## Sn$_{3}$CO$_{8}$ [Cmmm, orthorhombic]
SevenNet-l3i5 (machine-learned potential) results
E$_{f}$: -0.87 eV/atom